Simulation summary

Calculations on an isolated neutral F–Sn atom pair (lowest-energy state found, with respect to the isolated atoms) with scalar-relativistic LDA (remark: not checked against measurements) yield an interaction energy at a separation of 0.5 Å of 894.5 eV, an interaction energy at a separation of 0.6 Å of 499.4 eV, an interaction energy at a separation of 0.7 Å of 293.7 eV, an interaction energy at a separation of 0.8 Å of 180.7 eV, an interaction energy at a separation of 0.9 Å of 114.0 eV and an interaction energy at a separation of 1 Å of 70.52 eV.
With scalar-relativistic LDA, we obtain for an isolated pair of neutral Ti and Fe atoms (lowest electronic state found, relative to the separate atoms) (remark: not checked against measurements) an interaction energy at a separation of 0.5 Å of 1037.8 eV, an interaction energy at a separation of 0.6 Å of 522.5 eV, an interaction energy at a separation of 0.7 Å of 271.8 eV, an interaction energy at a separation of 0.8 Å of 147.1 eV, an interaction energy at a separation of 0.9 Å of 81.15 eV and an interaction energy at a separation of 1 Å of 43.45 eV.
Calculations on an isolated pair of neutral Be and O atoms (lowest electronic state found, relative to the separate atoms) with scalar-relativistic LDA (remark: not checked against measurements) yield an interaction energy at a separation of 0.05 Å of 6743.7 eV, an interaction energy at a separation of 0.07 Å of 4334.7 eV, an interaction energy at a separation of 0.1 Å of 2624.1 eV, an interaction energy at a separation of 0.125 Å of 1867.5 eV, an interaction energy at a separation of 0.15 Å of 1383.2 eV and an interaction energy at a separation of 0.2 Å of 814.8 eV.
With scalar-relativistic LDA, we obtain for an isolated pair of neutral Be and Os atoms (lowest electronic state found, relative to the separate atoms) (remark: not checked against measurements) an interaction energy at a separation of 0.45 Å of 657.9 eV, an interaction energy at a separation of 0.5 Å of 478.5 eV and an interaction energy at a separation of 0.6 Å of 266.8 eV.
With scalar-relativistic r2SCAN, we obtain for an isolated neutral Y–Re atom pair (lowest-energy state found, with respect to the isolated atoms) (remark: not checked against measurements; lacks spin-orbit coupling, which matters here) an interaction energy at a separation of 1.8 Å of 1.003 eV, an interaction energy at a separation of 2 Å of -1.581 eV and an interaction energy at a separation of 2.2 Å of -2.556 eV.
With scalar-relativistic LDA, we obtain for an isolated neutral B–V atom pair (lowest-energy state found, with respect to the isolated atoms) (remark: not checked against measurements) an interaction energy at a separation of 0.1 Å of 8460.2 eV, an interaction energy at a separation of 0.125 Å of 5939.3 eV, an interaction energy at a separation of 0.15 Å of 4379.2 eV, an interaction energy at a separation of 0.2 Å of 2581.1 eV, an interaction energy at a separation of 0.25 Å of 1616.5 eV and an interaction energy at a separation of 0.3 Å of 1061.3 eV.
Calculations on an isolated neutral Ga–Mo atom pair (lowest-energy state found, with respect to the isolated atoms) with scalar-relativistic MP2 (remark: not checked against measurements) yield an interaction energy at a separation of 1.6 Å of 9.947 eV, an interaction energy at a separation of 1.8 Å of 3.971 eV, an interaction energy at a separation of 2 Å of 1.158 eV, an interaction energy at a separation of 2.2 Å of -0.085 eV and an interaction energy at a separation of 2.4 Å of -0.698 eV.
Calculations on an isolated pair of neutral Pd and Pb atoms (lowest electronic state found, relative to the separate atoms) with scalar-relativistic r2SCAN (remark: not checked against measurements; lacks spin-orbit coupling, which matters here) yield an interaction energy at a separation of 1.2 Å of 133.7 eV, an interaction energy at a separation of 1.3 Å of 86.68 eV, an interaction energy at a separation of 1.4 Å of 55.75 eV, an interaction energy at a separation of 1.5 Å of 35.18 eV, an interaction energy at a separation of 1.6 Å of 21.65 eV and an interaction energy at a separation of 1.8 Å of 6.613 eV.